Simulation summary

Crystal & Space group & System & Theory & Remark & Result \\
\hline
a 3-atom Fe cluster on TiN(111), with a full layer of F in the places of the next N & - & unreacted with the surface & RPBE & the same calculation in r2SCAN+rVV10 missed its lab check; rests on an intact structure that is metastable against reacting with the surface; an idealized termination & heaped or upright form energy, taken relative to the flat-lying form -0.16 eV \\
zinc-blende SiGe & - & nickel on the silicon site, an ordered alloy, charge -1, spin 1/2, about Cs symmetry, nucleus: Ge with 4 Si at 2.40 Å, 6.1 Å from the atom with the most spin, mean of 2 alike & r2SCAN on HSE06 geometries & not the lowest state that a search found; not HSE06's ground state; the isotropic part lacks core polarization & a$_{iso}$(⁷³Ge) -9.21 MHz; b(⁷³Ge) (hyperfine tensor with A∥ = a + 2b) -1.36 MHz \\
the aqueous cleavage of the In-O bond of In(OH)2(H2O)-OSi(OH)3 (a cluster model of a silicate of In) by F⁻ & - & 3 further explicit waters, etchant at 1 mol/L, a path on which the metal first binds the new group & LC-ωPBE-D3(BJ)/SMD//B3LYP-D4 & this method missed its lab check; includes the metal's uptake of water; the metal may hold too few waters; forms with a further bridge, which can be much lower, were left out & ΔG$_{PC}$ relative to isolated reactants (T = 25 °C) -8.3 kJ/mol \\
gaseous GeCp(OH) & - & name: (cyclopentadienyl)(hydroxo)germanium & binary-encounter-Bethe (BEB) theory on G0W0 levels//ωB97X-D3(BJ) & this method missed its lab check & maximum total ionisation cross section by electron impact 17.9 Å² \\
SiC & P63mc & Ge on Si's site at the C core of the basal 90° Shockley partial, 4H polytype, Burgers vector 1/3⟨1-100⟩, line along ⟨11-20⟩, glide plane (0001), core structure: glide set, with the double-period reconstruction, one defect per 12.3 Å of line & DFT-r2SCAN & this method missed its lab check in Si & binding energy to the dislocation in charge state 0 (positive = attractive) 0.27 eV \\
monolayer 1T-ZrS$_2$ (free-standing) containing CH_S & - & - & r2SCAN+rVV10 & not checked against measurements & formation energy when neutral (from graphite, H2 gas and α-S) 4.02 eV \\
ZrO$_2$:(Ca,W) in the polar Pca2₁ phase, on 6.25% and 6.25% of cation sites respectively & - & zero external stress, single Zr$_{28}$Ca$_2$W$_2$O$_{64}$ SQS cell, concerted ferroelectric switching by O migration across the cation layers via Pbcm & DFT-r2SCAN & the same calculation in r2SCAN+rVV10 missed its lab check; real films switch at far lower fields & E$_c$,int from the path's maximum slope, forward direction 15.0 MV/cm; intrinsic switching field from the maximum slope of the energy path, backward 14.6 MV/cm \\
wurtzite GaN & P63mc & Si on Ga's site next to a vacancy of Ga, net spin 1 μB at charge -1 and 0 μB at charge -2 & DD-r2SCAN & such values missed their lab check & Franck–Condon shift d$_{FC}$ in charge state -1, from the geometry of charge state -2 0.61 eV; mean number of phonons emitted (Huang–Rhys factor) on relaxing in charge state -1 from the charge -2 geometry 14; energy of the effective phonon mode at charge -1, 1D configuration coordinate for the -1/-2 transition 38 meV; Franck–Condon shift d$_{FC}$ in charge state -2, from the geometry of charge state -1 0.68 eV; mean number of phonons emitted (Huang–Rhys factor) on relaxing in charge state -2 from the charge -1 geometry 15; energy of the effective phonon mode at charge -2, 1D configuration coordinate for the -1/-2 transition 41 meV \\
α-cristobalite SiO$_2$(101) surface with 4.9 single silanol groups per nm² & - & C atom (in C5H5MgO3; bonded to H and 2 C; C-C 1.34 to 1.49 Å) of the adsorbed product of the step O-Mg(C5H5)* + O3 → O-Mg(C5H5O3)* (earlier: MgCp2 binds at O-H and loses Cp as CpH), surface coverage 0.61 nm⁻² & PBEsol ΔSCF on r2SCAN+rVV10 geometries & its lab check passed, but had no case like this; the product may have lower forms & C 1s core-level binding energy (CLBE, from the surface's pre-adsorption vacuum level, aligned to one measured peak) 288.71 eV \\
a free-standing (111) film of 6 cation layers cut from polar orthorhombic (Pca21) HfO2 & - & polar axis c, with 1 × (OH⁻ added on the positive face and H⁺ added on the negative face), doped with 2 Gd for Hf and 1 O vacancy per 45 Å² cell, dopants in the outermost cation layer at the polarization's positive face & r2SCAN+rVV10 & not checked against measurements; includes a lasting rearrangement of the host & solution energy with chemical potentials set by bixbyite-type Gd$_2$O$_3$ and m-HfO$_2$ -1.005 eV per Gd \\
a free-standing (011) film of 8 cation layers cut from polar orthorhombic (Pca21) ZrO2 & - & polar axis c, 1×2 cell, with 1 × (OH⁻ added on the positive face and H⁺ added on the negative face) per 76 Å² cell & one-shot HSE06 on r2SCAN+rVV10 orbitals and geometries & not checked against measurements; includes the effect of the field from its faces' net charge; the bare film is only metastable & reaction energy relative to the bare film per pair of charges added to the surfaces, with uptake of H$_2$O (negative if favorable) -3.193 eV \\
Hf$_{0.5}$Zr$_{0.5}$O$_2$:(Y,P) in the polar Pca2₁ phase, on 3.12% and 3.12% of cation sites respectively & - & zero stress, one Hf$_{15}$Zr$_{15}$YPO$_{64}$ special quasirandom structure (SQS) & DFT-r2SCAN & not checked against measurements & one third of the trace of the optical dielectric tensor 4.77 \\
amorphous multicomponent oxide with In, Ga and Zn cations in a mole ratio of 1:1:4 & - & O atom (bonded to 1 In, 1 Ga and 2 Zn; 3.21 Å from the defect) at an O vacancy (charge 0; the missing O was bonded to 1 Ga and 2 Zn; nearest metals Ga at 1.5 Å, Zn at 1.7 Å, Zn at 2.2 Å, Zn at 3.1 Å and Zn at 3.2 Å) & DFT-r2SCAN & such values missed their lab check; a learned potential made the glass & ¹⁷O quadrupole coupling C_Q (eQV_zz/h) -2.05 MHz; EFG tensor asymmetry 0.82 \\
single Cu atom adsorbed on Au(100) & - & - & r2SCAN+rVV10 & this method missed its lab check on barriers & lowest hopping diffusion barrier 0.896 eV; exchange diffusion barrier with a surface atom 0.318 eV \\
vacancy on an O site with F incorporated, near the interface of Al$_2$O$_3$ on In$_{0.5}$Ga$_{0.5}$As(001) with As termination & - & 2.8 Å from the upper As-terminated (001) face of In$_{0.5}$Ga$_{0.5}$As, interface 1, into amorphous Al$_2$O$_3$ & HISS & one site in one model; not checked against measurements & passivation reaction energy relative to F$_2$ molecules, with the Fermi level at In$_{0.5}$Ga$_{0.5}$As midgap (negative if exothermic) -5.49 eV; passivation energy E$_{pass}$ (HF in, 1/2 H$_2$ out, negative = exothermic) at midgap Fermi level of In$_{0.5}$Ga$_{0.5}$As -2.45 eV \\
AlOF (amorphous) & - & ligand transfer F* + In(CH3)3 → CH3* + InF(CH3)2, which hands CH3 to a top Al atom (originally bonded to 4 F and 2 O), simulation cell with a 1.39 nm² cross-section parallel to the surface & rev-vdW-DF2//r2SCAN+rVV10 & not checked against measurements; one site of one small amorphous model; the starting site has a lower form & energy of the most stable bound state found, relative to the separated reactants -1.84 eV; ΔE from the most strongly bound state found to the isolated products 2.79 eV \\
aqueous Si-N scission with HF$_2$⁻ as the etching species (SiF$_3$-NHSi(CH$_3$)$_3$ cluster for SiCN) & - & microsolvated by 3 extra waters, 1 mol/L etchant, associative route & PBE0-D3(BJ)/SMD//B3LYP-D4 & this method missed its lab check & relative Gibbs free energy of transition state 4 at 25 °C (Si–N bond cleavage and H transfer, separated reactants = 0) -4.1 kJ/mol; ΔG$_{PC}$ relative to isolated reactants (T = 25 °C) -70.7 kJ/mol \\
added Mo atom in a-GeSe & - & charge state q = +1, electron chemical potential at midgap, average over the cells' most stable sites & DD-PBE0 on r2SCAN geometries & not checked against measurements; a learned potential made the glass; an electronic state is unsure & E$_{sol}$ (ref. free Mo atom) -5.37 eV \\
layered hexagonal (held flat) ZnO with S on 4.17% of the anion sites & - & stress-free, Zn48O46S2 cell & DFT-r2SCAN & not checked against measurements & ΔE vs. wurtzite (B4) 140.9 meV per formula unit \\
thermal ALD of CuAl2 on Al/Cu-terminated θ-CuAl2(101) from Cu(hfac)2, then Al(CH3)3, then H2 & - & doses: 10 Pa for 2 s then 100 Pa for 10 s then 100 Pa for 10 s, with 5 s purges, hfac: hexafluoroacetylacetonate & a mean-field microkinetic model on r2SCAN+rVV10//rev-vdW-DF2 (worse than guessing on published processes) & this model missed its lab check; the precursor already loosens a ligand as it lands; the model has no sink for the precursor's carbon, so any that stays limits growth; saturation is unsure, as dense layers rebuild the surface; no growth of CuAl2, with solid C favoured; that may be false, as this functional puts deposition too far uphill; the co-reactant alone keeps depositing its own metal; not yet steady & net growth per cycle (GPC) of Al at 200 °C 0.066 atoms/nm²; net growth per cycle (GPC) of Cu at 200 °C 0.042 atoms/nm² \\
zinc-blende GaP & - & copper on the gallium site, in the q = -2 charge state & DFT-r2SCAN & such values missed their lab check, which had only other elements; one k-point can split like atoms by about 0.3 eV & initial-state chemical shift of the P 2p binding energy with respect to the defect-free host, averaged over 4 atoms located 2.3 Å from the center of the defect -1.07 eV; initial-state chemical shift of the Ga 2p binding energy with respect to the defect-free host, averaged over 12 atoms located 3.8 Å from the center of the defect -0.69 eV \\
Ge dangling bond (Ge_3≡Ge•) with added O near the GeO$_2$/Ge(001) interface & - & 1.4 Å from interface 2 on the Ge side & DFT-HSE06 & one site in one model; the site was built around H, so may be tight; a lower structure may be missing; the passivant also bonds to other atoms; not checked against measurements & binding energy E$_b$ referenced to an isolated O atom, positive for a bound state, with the defect charge unchanged at -1 4.60 eV; energy gained on binding a free oxygen atom when the Fermi level lies at the valence band maximum of germanium 4.48 eV; energy required to remove O as a free atom with E$_F$ at the center of the Ge bandgap 4.60 eV; BE relative to gas-phase atomic O (E$_C$ − E$_F$ = 0 in Ge, positive = favorable binding) 4.60 eV \\
gaseous CH2F2 & - & name: difluoromethane & binary-encounter-Bethe (BEB) theory on G0W0 levels//ωB97X-D3(BJ) & not checked against measurements & total electron-impact ionization cross section at 15 eV 0.0584 Å²; total electron-impact ionization cross section at 20 eV 0.637 Å²; total electron-impact ionization cross section at 30 eV 2.13 Å²; total electron-impact ionization cross section at 50 eV 3.79 Å²; total electron-impact ionization cross section at 70 eV 4.47 Å²; total electron-impact ionization cross section at 100 eV 4.77 Å² \\
gaseous Sb(OH)2 & - & name: dihydroxoantimony & G0W0@ωB97X-D3(BJ)//ωB97X-D3(BJ) & not checked against measurements & binding energy of occupied level 13, counted from the highest, with levels of like energy grouped 19.0 eV; binding energy of occupied level 14, counted from the highest, with levels of like energy grouped 30.6 eV \\
MoCl$_5$* → MoCl$_4$* + Cl* on Mo-precovered, Si-terminated tetragonal MoSi$_2$(112) (19.4 Mo/nm²) & - & 1.24 nm² of surface per periodic cell & harmonic transition-state theory on rev-vdW-DF2 & this method missed its lab check on clean surfaces' barriers; an adsorbed state may be short-lived; it may split as it lands; the surface itself rearranges; the layer rearranges into a lower form than its reference; the saddle has no imaginary mode on a rigid slab; further bonds break past the saddle & log10 of the reverse rate constant in s⁻¹ at 300 °C, per site at unit coverages -4.3 \\
first intermediate in the cleavage of the W–O bond of the WO$_3$ cluster model WO$_2$(OH)-OWO$_2$OH by HF$_2$⁻ in water & - & 6 further explicit waters, etchant at 1 mol/L, a path on which the metal first binds the new group; at this point: with the bond whole and a new group other than water on the metal & B3LYP-D4/C-PCM & - & r(W–O_leaving) 1.871 Å; length of the new W-F bond 1.939 Å; angle between the newly bound group and the leaving group at the reaction center 152 deg \\
amorphous multicomponent oxide with In, Ga and Zn cations in a mole ratio of 1:4:1 & - & O atom (bonded to 1 In, 1 Ga and 1 Zn; 3.22 Å from the defect) at an O vacancy holding one H (charge +1; as H on metal; the missing O was bonded to 1 In, 1 Ga and 1 Zn; nearest metals Ga at 1.9 Å, In at 2.1 Å, Zn at 2.2 Å, Ga at 3.5 Å and Zn at 3.6 Å) & HSE06 on r2SCAN geometries & such values missed their lab check; a learned potential made the glass & ¹⁷O quadrupole coupling C_Q (eQV_zz/h) 5.30 MHz \\
isolated Al adatom at an Mg-alloyed B-type step edge on Al(111) (Mg in alternate edge sites) & - & - & r2SCAN+rVV10 & the added element's arrangement is assumed & total-energy difference, adatom at the base of the step minus adatom on the terrace -0.596 eV \\
dissociation SiHCl$_3$* → SiCl$_3$* + H* on the mixed Ni/Si-terminated NiSi(111) surface precovered with 1.9 dmap per nm² & - & 1.54 nm² cell, dmap: 1-dimethylamino-2-propoxide & harmonic transition-state theory on r2SCAN+rVV10//rev-vdW-DF2 & the same calculation in rev-vdW-DF2 missed its lab check on clean surfaces' barriers; the layer has a lower arrangement that the search missed; the barrier may be too low, as DFT didn't follow the whole path; may be too fast, as any rise to the separated fragments isn't counted & log10 of the forward rate coefficient in s⁻¹ at 200 °C 9.1; log10 of the forward rate coefficient in s⁻¹ at 300 °C 9.7; log10 of the forward rate coefficient in s⁻¹ at 400 °C 10.2; log10 γ (reaction probability per gas-phase collision with the surface, no blocking by the layer, 300 °C) -3.0 \\
amorphous InGaZnO4 with 6.9 OH per nm² & - & reaction O-InEt2* + H2O → O-InEt(OH)* + C2H6 (co-reactant's ligand exchange; following O-H* + InEt3 → O-InEt2* + C2H6; the grafted In is bonded to two O of the surface), 1.16 nm² cell & HSE06-D3(BJ)//r2SCAN+rVV10 & one patch of a glass that a learned potential made; other bonds change too & theoretical band gap of the thin slab at the transition state (surface states included) 3.21 eV; theoretical energy gap of the reacted thin slab including surface states once any gaseous product has left 3.11 eV; top of the slab's occupied states referenced to vacuum after the step once any gaseous product has left -5.97 eV; vacuum-aligned lowest empty level of the slab after reaction and purge of any gaseous product -2.85 eV \\
amorphous multicomponent oxide with In, Ga and Zn cations in a mole ratio of 3:2:1 & - & O atom (bonded to 1 In, 2 Ga and 1 Zn at 1.84 to 2.62 Å), sample 3, generated by quenching, no defect introduced & DFT-r2SCAN & such values missed their lab check; a learned potential made the glass; the sign means little, as η is near 1 & ¹⁷O quadrupole coupling C_Q (eQV_zz/h) 2.74 MHz; EFG tensor asymmetry 0.98 \\
bixbyite In2O3 & Ia-3 & interstitial H next to interstitial O, net spin 1 μB at charge +2 and 0 μB at charge +1, in a metastable form at charge +1 & HISS & the pair isn't bound at some charges; such values missed their lab check & vertical emission energy for radiative electron capture at charge state +2 0.76 eV \\